BaMg2Zn2Si3 (P-4m2), point defect Cs_Ba, substitution level 1/4
functional: PBEsol
a: 4.477 angstrom
length of lattice vector c: 8.157 angstrom
⟨dNN⟩ (dopant site, 16-fold coordination): 3.421 angstrom
relative variation of the volume per atom: 1.084 %

Bi3SbTe6 (Pm), two-dimensional crystal, 1L
functional: LDA
electron affinity: 4.61 eV

ordered PtS0.5Se1.5 (P2/m)
functional: LDA
calculated Eg: 0.00 eV

cubic ZrC (001) surface, 14.0 Å slab
functional: r2SCAN
mean distance to the closest neighbouring atom: 2.309 angstrom
film thickness (nucleus to nucleus): 11.73 angstrom
minimum nearest-neighbour distance: 2.246 angstrom